Relaxed structures from a DFT study of these cases:
- a 2-atom Mn cluster on Al(111)
- a single Mn adatom on Al(111)
- a 3-atom Mn cluster on Al(111)
- a 4-atom Mn cluster on Al(111)
- a 5-atom Mn cluster on Al(111)
- a 6-atom Mn cluster on Al(111)

They can include metastable forms and reference structures, such as a clean host or a free molecule. Learned potentials proposed many of the starting structures, and made any amorphous part.

A slab (Al64Mn, net moment 4.8 μB), relaxed in r2SCAN+rVV10 with the first 32 atoms held:
65
Lattice="11.284 0 0 5.642 9.7722 0 0 0 25.4" pbc="T T F"
Al 1.41 0.814 2
Al 4.232 0.814 2
Al 7.052 0.814 2
Al 9.874 0.814 2
Al 2.821 3.257 2
Al 5.642 3.257 2
Al 8.463 3.257 2
Al 11.284 3.257 2
Al 4.232 5.7 2
Al 7.052 5.7 2
Al 9.874 5.7 2
Al 12.694 5.7 2
Al 5.642 8.143 2
Al 8.463 8.143 2
Al 11.284 8.143 2
Al 14.105 8.143 2
Al 2.821 1.629 4.303
Al 5.642 1.629 4.303
Al 8.463 1.629 4.303
Al 11.284 1.629 4.303
Al 4.232 4.072 4.303
Al 7.052 4.072 4.303
Al 9.874 4.072 4.303
Al 12.694 4.072 4.303
Al 5.642 6.515 4.303
Al 8.463 6.515 4.303
Al 11.284 6.515 4.303
Al 14.105 6.515 4.303
Al 7.052 8.958 4.303
Al 9.874 8.958 4.303
Al 12.694 8.958 4.303
Al 15.516 8.958 4.303
Al 0.004 0.006 6.598
Al 2.821 0.005 6.591
Al 5.645 0.002 6.585
Al 8.47 0.005 6.591
Al 1.41 2.444 6.599
Al 4.226 2.446 6.593
Al 7.064 2.446 6.592
Al 9.881 2.444 6.598
Al 2.819 4.881 6.592
Al 5.645 4.889 6.601
Al 8.47 4.881 6.592
Al 11.287 4.885 6.591
Al 4.238 7.339 6.592
Al 7.051 7.339 6.592
Al 9.877 7.332 6.585
Al 12.697 7.332 6.585
Al 1.413 0.819 8.919
Al 4.229 0.806 8.905
Al 7.064 0.806 8.905
Al 9.882 0.819 8.918
Al 5.647 3.196 8.879
Al 2.809 3.252 8.935
Al 8.485 3.252 8.931
Al 11.289 3.258 8.919
Al 4.175 5.739 8.881
Al 7.117 5.737 8.882
Al 9.894 5.705 8.905
Al 12.683 5.705 8.905
Al 11.288 8.149 8.902
Al 5.646 8.162 8.931
Al 8.476 8.161 8.905
Al 14.1 8.162 8.904
Mn 5.644 4.889 10.885

A slab (Al64Mn, net moment 4.8 μB), relaxed in r2SCAN+rVV10 with the first 32 atoms held:
65
Lattice="11.284 0 0 5.642 9.7722 0 0 0 25.4" pbc="T T F"
Al 1.41 0.814 2
Al 4.232 0.814 2
Al 7.052 0.814 2
Al 9.874 0.814 2
Al 2.821 3.257 2
Al 5.642 3.257 2
Al 8.463 3.257 2
Al 11.284 3.257 2
Al 4.232 5.7 2
Al 7.052 5.7 2
Al 9.874 5.7 2
Al 12.694 5.7 2
Al 5.642 8.143 2
Al 8.463 8.143 2
Al 11.284 8.143 2
Al 14.105 8.143 2
Al 2.821 1.629 4.303
Al 5.642 1.629 4.303
Al 8.463 1.629 4.303
Al 11.284 1.629 4.303
Al 4.232 4.072 4.303
Al 7.052 4.072 4.303
Al 9.874 4.072 4.303
Al 12.694 4.072 4.303
Al 5.642 6.515 4.303
Al 8.463 6.515 4.303
Al 11.284 6.515 4.303
Al 14.105 6.515 4.303
Al 7.052 8.958 4.303
Al 9.874 8.958 4.303
Al 12.694 8.958 4.303
Al 15.516 8.958 4.303
Al 2.82 0 6.582
Al 5.643 0 6.582
Al 8.468 0.005 6.594
Al 11.279 0.005 6.594
Al 4.231 2.447 6.584
Al 7.056 2.447 6.589
Al 9.873 2.444 6.598
Al 12.691 2.447 6.589
Al 5.647 4.891 6.598
Al 8.465 4.885 6.597
Al 11.281 4.885 6.597
Al 14.1 4.891 6.597
Al 4.232 7.33 6.612
Al 7.054 7.322 6.593
Al 9.873 7.325 6.588
Al 12.694 7.323 6.594
Al 1.421 0.828 8.902
Al 4.231 0.817 8.896
Al 7.043 0.829 8.903
Al 9.874 0.825 8.938
Al 2.814 3.248 8.904
Al 5.649 3.247 8.904
Al 8.466 3.258 8.916
Al 11.281 3.258 8.915
Al 4.231 5.64 8.909
Al 7.069 5.692 8.935
Al 9.873 5.698 8.915
Al 12.678 5.693 8.934
Al 8.48 8.145 8.901
Al 11.267 8.146 8.901
Al 5.708 8.177 8.893
Al 14.041 8.177 8.894
Mn 15.518 7.367 10.907

A slab (Al64Mn, net moment 4.4 μB), relaxed in RPBE with the first 32 atoms held:
65
Lattice="11.4993 0 0 5.7497 9.9587 0 0 0 25.8846" pbc="T T F"
Al 1.437 0.83 2.038
Al 4.313 0.83 2.038
Al 7.187 0.83 2.038
Al 10.062 0.83 2.038
Al 2.875 3.319 2.038
Al 5.75 3.319 2.038
Al 8.624 3.319 2.038
Al 11.499 3.319 2.038
Al 4.313 5.809 2.038
Al 7.187 5.809 2.038
Al 10.062 5.809 2.038
Al 12.936 5.809 2.038
Al 5.75 8.298 2.038
Al 8.625 8.298 2.038
Al 11.499 8.298 2.038
Al 14.374 8.298 2.038
Al 2.875 1.66 4.385
Al 5.75 1.66 4.385
Al 8.625 1.66 4.385
Al 11.499 1.66 4.385
Al 4.313 4.15 4.385
Al 7.187 4.15 4.385
Al 10.062 4.15 4.385
Al 12.936 4.15 4.385
Al 5.75 6.639 4.385
Al 8.625 6.639 4.385
Al 11.499 6.639 4.385
Al 14.374 6.639 4.385
Al 7.187 9.129 4.385
Al 10.062 9.129 4.385
Al 12.936 9.129 4.385
Al 15.812 9.129 4.385
Al 2.872 -0.001 6.68
Al 5.752 -0.001 6.681
Al 4.312 2.494 6.681
Al 7.19 2.492 6.686
Al 10.062 2.487 6.698
Al 12.934 2.492 6.686
Al 5.751 4.989 6.705
Al 8.623 4.98 6.696
Al 11.5 4.98 6.696
Al 14.373 4.989 6.704
Al 4.312 7.469 6.74
Al 7.182 7.463 6.701
Al 10.062 7.466 6.686
Al 12.942 7.463 6.702
Al 14.383 9.957 6.704
Al 17.241 9.957 6.704
Al 1.449 0.845 9.032
Al 4.312 0.832 9.018
Al 7.176 0.845 9.033
Al 2.868 3.308 9.033
Al 5.756 3.307 9.033
Al 8.626 3.318 9.044
Al 11.497 3.318 9.044
Al 10.062 5.807 9.044
Al 8.643 8.301 9.032
Al 11.481 8.301 9.032
Al 10.062 0.84 9.085
Al 4.312 5.737 9.078
Al 7.203 5.8 9.078
Al 12.92 5.8 9.077
Al 5.824 8.338 9.065
Al 14.301 8.337 9.066
Mn 15.814 7.491 11.003

A slab (Al64Mn, net moment 4.2 μB), relaxed in PBEsol with the first 32 atoms held:
65
Lattice="11.3542 0 0 5.6771 9.833 0 0 0 25.558" pbc="T T F"
Al 1.419 0.819 2.012
Al 4.258 0.819 2.012
Al 7.096 0.819 2.012
Al 9.935 0.819 2.012
Al 2.838 3.277 2.012
Al 5.677 3.277 2.012
Al 8.516 3.277 2.012
Al 11.354 3.277 2.012
Al 4.258 5.735 2.012
Al 7.096 5.735 2.012
Al 9.935 5.735 2.012
Al 12.773 5.735 2.012
Al 5.677 8.194 2.012
Al 8.516 8.194 2.012
Al 11.354 8.194 2.012
Al 14.193 8.194 2.012
Al 2.838 1.639 4.33
Al 5.677 1.639 4.33
Al 8.516 1.639 4.33
Al 11.354 1.639 4.33
Al 4.258 4.097 4.33
Al 7.096 4.097 4.33
Al 9.935 4.097 4.33
Al 12.773 4.097 4.33
Al 5.677 6.556 4.33
Al 8.516 6.556 4.33
Al 11.354 6.556 4.33
Al 14.193 6.556 4.33
Al 7.096 9.014 4.33
Al 9.935 9.014 4.33
Al 12.773 9.014 4.33
Al 15.613 9.014 4.33
Al 2.837 -0.001 6.606
Al 5.679 0 6.606
Al 8.526 0.003 6.628
Al 11.344 0.003 6.629
Al 4.258 2.461 6.606
Al 7.1 2.461 6.613
Al 9.935 2.455 6.629
Al 12.77 2.461 6.613
Al 5.684 4.925 6.629
Al 8.514 4.917 6.628
Al 11.356 4.917 6.628
Al 14.186 4.925 6.629
Al 4.258 7.375 6.644
Al 7.094 7.365 6.628
Al 9.935 7.37 6.613
Al 12.776 7.365 6.627
Al 1.432 0.838 8.933
Al 4.258 0.821 8.92
Al 7.083 0.838 8.933
Al 2.83 3.26 8.934
Al 5.686 3.26 8.933
Al 4.258 5.642 8.944
Al 5.765 8.242 8.939
Al 8.538 8.197 8.933
Al 11.331 8.197 8.933
Al 14.104 8.243 8.937
Al 9.935 0.819 9.004
Al 8.518 3.277 8.952
Al 11.353 3.277 8.952
Al 7.101 5.733 8.998
Al 9.935 5.734 8.951
Al 12.77 5.734 8.999
Mn 15.609 7.387 10.745

A slab (Al64Mn2), relaxed in r2SCAN+rVV10 with the first 32 atoms held:
66
Lattice="11.284 0 0 5.642 9.7722 0 0 0 25.4" pbc="T T F"
Al 1.41 0.814 2
Al 4.232 0.814 2
Al 7.052 0.814 2
Al 9.874 0.814 2
Al 2.821 3.257 2
Al 5.642 3.257 2
Al 8.463 3.257 2
Al 11.284 3.257 2
Al 4.232 5.7 2
Al 7.052 5.7 2
Al 9.874 5.7 2
Al 12.694 5.7 2
Al 5.642 8.143 2
Al 8.463 8.143 2
Al 11.284 8.143 2
Al 14.105 8.143 2
Al 2.821 1.629 4.303
Al 5.642 1.629 4.303
Al 8.463 1.629 4.303
Al 11.284 1.629 4.303
Al 4.232 4.072 4.303
Al 7.052 4.072 4.303
Al 9.874 4.072 4.303
Al 12.694 4.072 4.303
Al 5.642 6.515 4.303
Al 8.463 6.515 4.303
Al 11.284 6.515 4.303
Al 14.105 6.515 4.303
Al 7.052 8.958 4.303
Al 9.874 8.958 4.303
Al 12.694 8.958 4.303
Al 15.516 8.958 4.303
Al 9.876 2.502 6.548
Al 14.068 9.751 6.541
Al 4.249 2.446 6.582
Al 7.058 2.447 6.599
Al 1.424 2.46 6.592
Al 2.831 4.887 6.58
Al 5.652 4.895 6.593
Al 8.459 4.91 6.588
Al 11.286 4.88 6.607
Al 4.252 7.333 6.605
Al 7.047 7.348 6.618
Al 9.875 7.322 6.595
Al 12.663 7.309 6.573
Al 5.661 9.764 6.565
Al 8.494 9.757 6.569
Al 11.291 9.764 6.607
Al 9.803 0.903 8.652
Al 1.553 0.821 8.814
Al 14.036 8.017 8.815
Al 4.286 0.808 8.907
Al 2.869 3.268 8.905
Al 5.663 3.265 8.909
Al 8.441 3.328 8.903
Al 12.68 5.639 8.91
Al 4.252 5.698 8.906
Al 9.874 5.683 8.92
Al 7.025 5.762 8.925
Al 8.479 8.124 8.91
Al 11.256 8.102 8.924
Al 7.043 0.803 8.961
Al 11.305 3.219 9
Al 5.58 8.269 9.092
Mn 11.22 0.985 10.815
Mn 14.481 9.592 10.816

A slab (Al64Mn2), relaxed in r2SCAN+rVV10 with the first 32 atoms held:
66
Lattice="11.284 0 0 5.642 9.7722 0 0 0 25.4" pbc="T T F"
Al 1.41 0.814 2
Al 4.232 0.814 2
Al 7.052 0.814 2
Al 9.874 0.814 2
Al 2.821 3.257 2
Al 5.642 3.257 2
Al 8.463 3.257 2
Al 11.284 3.257 2
Al 4.232 5.7 2
Al 7.052 5.7 2
Al 9.874 5.7 2
Al 12.694 5.7 2
Al 5.642 8.143 2
Al 8.463 8.143 2
Al 11.284 8.143 2
Al 14.105 8.143 2
Al 2.821 1.629 4.303
Al 5.642 1.629 4.303
Al 8.463 1.629 4.303
Al 11.284 1.629 4.303
Al 4.232 4.072 4.303
Al 7.052 4.072 4.303
Al 9.874 4.072 4.303
Al 12.694 4.072 4.303
Al 5.642 6.515 4.303
Al 8.463 6.515 4.303
Al 11.284 6.515 4.303
Al 14.105 6.515 4.303
Al 7.052 8.958 4.303
Al 9.874 8.958 4.303
Al 12.694 8.958 4.303
Al 15.516 8.958 4.303
Al 11.246 4.863 6.545
Al 0.008 0.001 6.578
Al 2.828 0.008 6.59
Al 5.636 0.021 6.587
Al 1.429 2.447 6.608
Al 7.051 2.435 6.594
Al 9.844 2.424 6.577
Al 4.224 2.46 6.617
Al 2.839 4.875 6.568
Al 5.669 4.871 6.571
Al 8.467 4.876 6.605
Al 4.241 7.344 6.595
Al 7.067 7.331 6.578
Al 9.878 7.331 6.599
Al 12.696 7.384 6.551
Al 14.105 9.765 6.606
Al 12.629 5.776 8.653
Al 11.216 3.132 8.829
Al 4.366 5.702 8.825
Al 1.428 0.811 8.903
Al 7.05 0.794 8.916
Al 9.857 0.752 8.907
Al 4.205 0.868 8.921
Al 5.655 3.236 8.909
Al 8.433 3.216 8.924
Al 7.101 5.694 8.901
Al 5.685 8.152 8.902
Al 8.479 8.151 8.904
Al 11.263 8.204 8.905
Al 9.857 5.69 8.964
Al 14.122 8.103 9.012
Al 2.765 3.37 9.105
Mn 11.64 4.726 10.826
Mn 14.029 5.881 10.828

A slab (Al64Mn2, net moment 1.1 μB), relaxed in r2SCAN+rVV10 with the first 32 atoms held:
66
Lattice="11.284 0 0 5.642 9.7722 0 0 0 25.4" pbc="T T F"
Al 1.41 0.814 2
Al 4.232 0.814 2
Al 7.052 0.814 2
Al 9.874 0.814 2
Al 2.821 3.257 2
Al 5.642 3.257 2
Al 8.463 3.257 2
Al 11.284 3.257 2
Al 4.232 5.7 2
Al 7.052 5.7 2
Al 9.874 5.7 2
Al 12.694 5.7 2
Al 5.642 8.143 2
Al 8.463 8.143 2
Al 11.284 8.143 2
Al 14.105 8.143 2
Al 2.821 1.629 4.303
Al 5.642 1.629 4.303
Al 8.463 1.629 4.303
Al 11.284 1.629 4.303
Al 4.232 4.072 4.303
Al 7.052 4.072 4.303
Al 9.874 4.072 4.303
Al 12.694 4.072 4.303
Al 5.642 6.515 4.303
Al 8.463 6.515 4.303
Al 11.284 6.515 4.303
Al 14.105 6.515 4.303
Al 7.052 8.958 4.303
Al 9.874 8.958 4.303
Al 12.694 8.958 4.303
Al 15.516 8.958 4.303
Al 11.262 9.757 6.527
Al 2.811 0.014 6.593
Al 11.272 0.023 6.609
Al 1.419 2.442 6.594
Al 4.224 2.446 6.589
Al 7.056 2.417 6.589
Al 9.908 2.446 6.587
Al 2.826 4.877 6.575
Al 5.649 4.87 6.619
Al 8.464 4.893 6.588
Al 11.298 4.879 6.572
Al 7.044 7.347 6.576
Al 9.874 7.323 6.574
Al 12.697 7.312 6.571
Al 15.509 7.329 6.579
Al 14.115 9.769 6.56
Mn 7 0.67 8.584
Al 8.544 3.272 8.843
Al 1.401 0.818 8.927
Al 4.294 0.781 8.885
Al 2.857 3.242 8.902
Al 11.32 3.255 8.896
Al 4.224 5.705 8.9
Al 9.895 5.733 8.898
Al 12.706 5.695 8.883
Al 7.033 5.816 8.907
Al 5.597 8.193 8.9
Al 8.462 8.182 8.883
Al 11.299 8.156 8.87
Al 14.062 8.17 8.888
Al 9.754 0.816 8.966
Al 5.683 3.151 8.967
Mn 7.467 1.72 10.717
Al 7.192 4.258 10.983

A slab (Al64Mn2, net moment 7.9 μB), relaxed in RPBE with the first 32 atoms held:
66
Lattice="11.4993 0 0 5.7497 9.9587 0 0 0 25.8846" pbc="T T F"
Al 1.437 0.83 2.038
Al 4.313 0.83 2.038
Al 7.187 0.83 2.038
Al 10.062 0.83 2.038
Al 2.875 3.319 2.038
Al 5.75 3.319 2.038
Al 8.624 3.319 2.038
Al 11.499 3.319 2.038
Al 4.313 5.809 2.038
Al 7.187 5.809 2.038
Al 10.062 5.809 2.038
Al 12.936 5.809 2.038
Al 5.75 8.298 2.038
Al 8.625 8.298 2.038
Al 11.499 8.298 2.038
Al 14.374 8.298 2.038
Al 2.875 1.66 4.385
Al 5.75 1.66 4.385
Al 8.625 1.66 4.385
Al 11.499 1.66 4.385
Al 4.313 4.15 4.385
Al 7.187 4.15 4.385
Al 10.062 4.15 4.385
Al 12.936 4.15 4.385
Al 5.75 6.639 4.385
Al 8.625 6.639 4.385
Al 11.499 6.639 4.385
Al 14.374 6.639 4.385
Al 7.187 9.129 4.385
Al 10.062 9.129 4.385
Al 12.936 9.129 4.385
Al 15.812 9.129 4.385
Al 1.442 2.497 6.718
Al 4.335 2.489 6.679
Al 7.198 2.478 6.716
Al 10.071 2.553 6.66
Al 2.885 4.975 6.678
Al 5.756 4.988 6.694
Al 8.613 5.006 6.686
Al 11.504 4.957 6.714
Al 12.906 7.443 6.675
Al 4.337 7.489 6.735
Al 7.167 7.5 6.722
Al 10.062 7.457 6.692
Al 5.754 9.943 6.72
Al 8.655 9.944 6.677
Al 14.34 9.937 6.676
Al 11.521 9.952 6.719
Al 9.956 0.994 8.821
Al 1.632 0.838 8.985
Al 4.401 0.815 9.038
Al 2.943 3.325 9.029
Al 5.78 3.313 9.042
Al 8.582 3.42 9.04
Al 12.909 5.706 9.04
Al 4.334 5.801 9.046
Al 14.263 8.111 8.979
Al 8.618 8.274 9.049
Al 10.057 5.778 9.052
Al 7.129 5.908 9.058
Al 11.452 8.239 9.054
Al 7.199 0.777 9.202
Al 11.536 3.26 9.23
Al 5.613 8.501 9.45
Mn 11.45 0.962 10.878
Mn 14.901 9.676 10.858

A slab (Al64Mn2, net moment 7.5 μB), relaxed in PBEsol with the first 32 atoms held:
66
Lattice="11.3542 0 0 5.6771 9.833 0 0 0 25.558" pbc="T T F"
Al 1.419 0.819 2.012
Al 4.258 0.819 2.012
Al 7.096 0.819 2.012
Al 9.935 0.819 2.012
Al 2.838 3.277 2.012
Al 5.677 3.277 2.012
Al 8.516 3.277 2.012
Al 11.354 3.277 2.012
Al 4.258 5.735 2.012
Al 7.096 5.735 2.012
Al 9.935 5.735 2.012
Al 12.773 5.735 2.012
Al 5.677 8.194 2.012
Al 8.516 8.194 2.012
Al 11.354 8.194 2.012
Al 14.193 8.194 2.012
Al 2.838 1.639 4.33
Al 5.677 1.639 4.33
Al 8.516 1.639 4.33
Al 11.354 1.639 4.33
Al 4.258 4.097 4.33
Al 7.096 4.097 4.33
Al 9.935 4.097 4.33
Al 12.773 4.097 4.33
Al 5.677 6.556 4.33
Al 8.516 6.556 4.33
Al 11.354 6.556 4.33
Al 14.193 6.556 4.33
Al 7.096 9.014 4.33
Al 9.935 9.014 4.33
Al 12.773 9.014 4.33
Al 15.613 9.014 4.33
Al 1.427 2.468 6.639
Al 4.283 2.459 6.608
Al 9.941 2.536 6.57
Al 2.852 4.913 6.606
Al 5.685 4.924 6.624
Al 8.5 4.942 6.62
Al 11.359 4.899 6.641
Al 12.741 7.347 6.603
Al 9.931 7.363 6.622
Al 5.691 9.814 6.621
Al 8.547 9.819 6.605
Al 11.372 9.825 6.648
Al 14.152 9.802 6.578
Al 7.112 2.446 6.653
Al 4.285 7.392 6.665
Al 7.077 7.402 6.654
Al 9.834 0.97 8.655
Al 1.596 0.824 8.881
Al 4.337 0.804 8.943
Al 2.903 3.279 8.933
Al 12.745 5.633 8.946
Al 14.082 8.014 8.877
Al 5.707 3.272 8.95
Al 8.482 3.359 8.97
Al 4.277 5.731 8.954
Al 9.925 5.7 8.956
Al 7.039 5.828 8.969
Al 11.304 8.132 8.958
Al 8.501 8.171 8.957
Al 7.109 0.766 9.091
Al 11.386 3.206 9.12
Al 5.521 8.414 9.361
Mn 14.716 9.612 10.64
Mn 11.245 0.97 10.662

A slab (Al64Mn3, net moment 12.9 μB), relaxed in r2SCAN+rVV10 with the first 32 atoms held:
67
Lattice="11.284 0 0 5.642 9.7722 0 0 0 25.4" pbc="T T F"
Al 1.41 0.814 2
Al 4.232 0.814 2
Al 7.052 0.814 2
Al 9.874 0.814 2
Al 2.821 3.257 2
Al 5.642 3.257 2
Al 8.463 3.257 2
Al 11.284 3.257 2
Al 4.232 5.7 2
Al 7.052 5.7 2
Al 9.874 5.7 2
Al 12.694 5.7 2
Al 5.642 8.143 2
Al 8.463 8.143 2
Al 11.284 8.143 2
Al 14.105 8.143 2
Al 2.821 1.629 4.303
Al 5.642 1.629 4.303
Al 8.463 1.629 4.303
Al 11.284 1.629 4.303
Al 4.232 4.072 4.303
Al 7.052 4.072 4.303
Al 9.874 4.072 4.303
Al 12.694 4.072 4.303
Al 5.642 6.515 4.303
Al 8.463 6.515 4.303
Al 11.284 6.515 4.303
Al 14.105 6.515 4.303
Al 7.052 8.958 4.303
Al 9.874 8.958 4.303
Al 12.694 8.958 4.303
Al 15.516 8.958 4.303
Al 5.647 0.043 6.554
Al 8.469 0.007 6.586
Al 1.448 2.419 6.553
Al 4.232 2.444 6.586
Al 9.852 2.443 6.603
Al 7.072 2.469 6.62
Al 8.434 4.849 6.568
Al 5.606 4.87 6.554
Al 11.335 4.88 6.569
Al 14.076 4.89 6.62
Al 12.708 7.31 6.603
Al 15.51 7.331 6.585
Al 7.067 7.353 6.602
Al 9.857 7.376 6.569
Al 8.475 9.747 6.62
Al 5.648 9.768 6.584
Al 9.875 5.701 8.66
Al 11.379 3.103 8.765
Al 6.874 5.699 8.765
Al 11.375 8.304 8.764
Al 1.467 0.72 8.915
Al 4.239 0.835 8.91
Al 9.88 0.804 8.91
Al 7.11 0.913 8.914
Al 2.835 3.245 8.912
Al 5.626 3.256 8.913
Al 4.122 5.703 8.915
Al 5.63 8.149 8.909
Al 14.116 8.155 8.909
Al 8.519 3.339 9.231
Al 12.599 5.71 9.231
Al 8.506 8.059 9.23
Mn 10.668 4.395 10.817
Mn 8.347 5.669 10.815
Mn 10.609 7.042 10.815

A slab (Al64Mn3, net moment 3.8 μB), relaxed in r2SCAN+rVV10 with the first 32 atoms held:
67
Lattice="11.284 0 0 5.642 9.7722 0 0 0 25.4" pbc="T T F"
Al 1.41 0.814 2
Al 4.232 0.814 2
Al 7.052 0.814 2
Al 9.874 0.814 2
Al 2.821 3.257 2
Al 5.642 3.257 2
Al 8.463 3.257 2
Al 11.284 3.257 2
Al 4.232 5.7 2
Al 7.052 5.7 2
Al 9.874 5.7 2
Al 12.694 5.7 2
Al 5.642 8.143 2
Al 8.463 8.143 2
Al 11.284 8.143 2
Al 14.105 8.143 2
Al 2.821 1.629 4.303
Al 5.642 1.629 4.303
Al 8.463 1.629 4.303
Al 11.284 1.629 4.303
Al 4.232 4.072 4.303
Al 7.052 4.072 4.303
Al 9.874 4.072 4.303
Al 12.694 4.072 4.303
Al 5.642 6.515 4.303
Al 8.463 6.515 4.303
Al 11.284 6.515 4.303
Al 14.105 6.515 4.303
Al 7.052 8.958 4.303
Al 9.874 8.958 4.303
Al 12.694 8.958 4.303
Al 15.516 8.958 4.303
Al 2.85 0.007 6.614
Al 5.625 0.027 6.602
Al 1.415 2.436 6.584
Al 4.248 2.412 6.605
Al 7.078 2.454 6.592
Al 9.892 2.465 6.612
Al 5.628 4.89 6.599
Al 8.46 4.893 6.576
Al 11.299 4.881 6.569
Al 14.099 4.89 6.596
Al 7.045 7.326 6.577
Al 12.713 7.345 6.593
Al 15.507 7.329 6.598
Al 9.863 7.351 6.587
Al 14.113 9.762 6.598
Al 16.919 9.767 6.569
Mn 12.654 5.712 8.69
Al 9.854 5.669 8.786
Al 11.334 8.261 8.845
Al 1.386 0.784 8.857
Al 7.097 0.848 8.886
Al 9.879 0.826 8.895
Al 2.9 3.146 8.856
Al 5.691 3.228 8.889
Al 4.219 5.693 8.921
Al 7.02 5.679 8.871
Al 5.6 8.12 8.891
Al 8.398 8.178 8.948
Al 8.523 3.276 8.969
Al 11.368 3.262 8.953
Al 14.122 8.134 9.005
Mn 13.747 4.84 10.797
Al 9.926 7.314 10.919
Mn 11.101 4.942 10.971
Al 12.577 7.21 11.017

A slab (Al64Mn3, net moment 11.4 μB), relaxed in RPBE with the first 32 atoms held:
67
Lattice="11.4993 0 0 5.7497 9.9587 0 0 0 25.8846" pbc="T T F"
Al 1.437 0.83 2.038
Al 4.313 0.83 2.038
Al 7.187 0.83 2.038
Al 10.062 0.83 2.038
Al 2.875 3.319 2.038
Al 5.75 3.319 2.038
Al 8.624 3.319 2.038
Al 11.499 3.319 2.038
Al 4.313 5.809 2.038
Al 7.187 5.809 2.038
Al 10.062 5.809 2.038
Al 12.936 5.809 2.038
Al 5.75 8.298 2.038
Al 8.625 8.298 2.038
Al 11.499 8.298 2.038
Al 14.374 8.298 2.038
Al 2.875 1.66 4.385
Al 5.75 1.66 4.385
Al 8.625 1.66 4.385
Al 11.499 1.66 4.385
Al 4.313 4.15 4.385
Al 7.187 4.15 4.385
Al 10.062 4.15 4.385
Al 12.936 4.15 4.385
Al 5.75 6.639 4.385
Al 8.625 6.639 4.385
Al 11.499 6.639 4.385
Al 14.374 6.639 4.385
Al 7.187 9.129 4.385
Al 10.062 9.129 4.385
Al 12.936 9.129 4.385
Al 15.812 9.129 4.385
Al 5.754 0.045 6.669
Al 8.63 0.008 6.688
Al 1.473 2.464 6.669
Al 4.312 2.49 6.694
Al 7.206 2.515 6.726
Al 10.035 2.496 6.725
Al 8.588 4.94 6.683
Al 5.709 4.961 6.669
Al 11.552 4.968 6.683
Al 14.343 4.983 6.726
Al 12.945 7.443 6.725
Al 7.205 7.49 6.725
Al 10.045 7.52 6.683
Al 15.802 7.47 6.688
Al 8.637 9.931 6.726
Al 5.754 9.95 6.688
Al 10.062 5.809 8.782
Al 11.605 3.137 8.934
Al 6.975 5.809 8.933
Al 11.605 8.483 8.933
Al 10.067 0.815 9.049
Al 5.733 8.302 9.049
Al 14.385 8.312 9.049
Al 1.503 0.709 9.052
Al 4.311 0.847 9.062
Al 7.259 0.948 9.052
Al 2.89 3.312 9.062
Al 5.736 3.31 9.062
Al 4.173 5.813 9.052
Al 8.7 3.414 9.486
Al 12.818 5.829 9.485
Al 8.667 8.187 9.484
Mn 10.856 4.516 10.909
Mn 8.545 5.769 10.908
Mn 10.784 7.144 10.908

A slab (Al64Mn3, net moment 10.3 μB), relaxed in PBEsol with the first 32 atoms held:
67
Lattice="11.3542 0 0 5.6771 9.833 0 0 0 25.558" pbc="T T F"
Al 1.419 0.819 2.012
Al 4.258 0.819 2.012
Al 7.096 0.819 2.012
Al 9.935 0.819 2.012
Al 2.838 3.277 2.012
Al 5.677 3.277 2.012
Al 8.516 3.277 2.012
Al 11.354 3.277 2.012
Al 4.258 5.735 2.012
Al 7.096 5.735 2.012
Al 9.935 5.735 2.012
Al 12.773 5.735 2.012
Al 5.677 8.194 2.012
Al 8.516 8.194 2.012
Al 11.354 8.194 2.012
Al 14.193 8.194 2.012
Al 2.838 1.639 4.33
Al 5.677 1.639 4.33
Al 8.516 1.639 4.33
Al 11.354 1.639 4.33
Al 4.258 4.097 4.33
Al 7.096 4.097 4.33
Al 9.935 4.097 4.33
Al 12.773 4.097 4.33
Al 5.677 6.556 4.33
Al 8.516 6.556 4.33
Al 11.354 6.556 4.33
Al 14.193 6.556 4.33
Al 7.096 9.014 4.33
Al 9.935 9.014 4.33
Al 12.773 9.014 4.33
Al 15.613 9.014 4.33
Al 5.685 0.046 6.6
Al 8.521 0.007 6.616
Al 1.455 2.429 6.6
Al 4.258 2.458 6.622
Al 5.633 4.9 6.6
Al 8.473 4.879 6.585
Al 11.408 4.898 6.585
Al 9.924 7.431 6.586
Al 15.603 7.376 6.616
Al 5.681 9.825 6.616
Al 7.113 2.484 6.66
Al 9.908 2.464 6.652
Al 14.162 4.918 6.66
Al 12.782 7.349 6.652
Al 7.115 7.395 6.652
Al 8.53 9.806 6.66
Al 9.935 5.735 8.639
Al 11.456 3.104 8.838
Al 6.895 5.735 8.838
Al 11.454 8.37 8.838
Al 1.484 0.697 8.96
Al 4.26 0.834 8.972
Al 9.944 0.807 8.954
Al 7.171 0.937 8.96
Al 2.849 3.269 8.972
Al 5.664 3.273 8.972
Al 4.12 5.741 8.96
Al 5.662 8.194 8.954
Al 14.2 8.209 8.955
Al 8.607 3.383 9.41
Al 12.637 5.763 9.41
Al 8.562 8.062 9.407
Mn 10.691 4.51 10.691
Mn 8.495 5.696 10.689
Mn 10.619 7.003 10.689
